{"formula": "BiSbTe3", "sg": "R3m", "case": "two-dimensional structure, 1-layer", "xc": "PBEsol+D3(BJ)", "ionization potential [eV]": 5.0}
{"formula": "wurtzite SnC", "sg": "P63mc", "case": "(11-20) surface, 3.5 Å film, hydrogen-capped", "xc": "DFT (PBEsol)", "ionization potential [eV]": 5.4}
{"formula": "ordered Ge0.5Sn1.5SiN4", "sg": "Pm", "xc": "MACE-MPA-0 (machine-learned potential)", "ΔH_f [eV atom⁻¹]": -0.2}
{"formula": "anti-Ruddlesden-Popper Sr4Sb2O", "case": "(100) facet, 7.4 Å slab", "xc": "DFT (PBEsol)", "average distance from each atom to its closest neighbor [Å]": 2.824, "separation of the film's two opposite outermost atomic planes [Å]": 5.316, "shortest interatomic distance [Å]": 2.420}
{"formula": "SrPd2Ge2", "sg": "I4/mmm", "case": "(100) facet, 6.6 Å slab", "xc": "DFT (PBEsol)", "WF [eV]": 3.7}
{"formula": "wurtzite MgTe", "case": "(10-10) facet, 4.0 Å slab", "xc": "PBEsol+D3", "remark": "doubtful: it includes the strain energy of another functional's geometry", "γ_surf [J/m²]": 0.4}
{"formula": "TaW2N3", "sg": "P-6m2", "case": "point defect H(i)×, 24-atom supercell, elemental reference states", "xc": "DFT (PBEsol)", "remark": "doubtful: it includes the strain energy of another functional's geometry", "formation enthalpy [eV]": 1.4}
{"formula": "ordered PtGe0.5Si0.5", "sg": "P21/m", "xc": "r2SCAN+rVV10", "ΔH_f [eV atom⁻¹]": -0.6}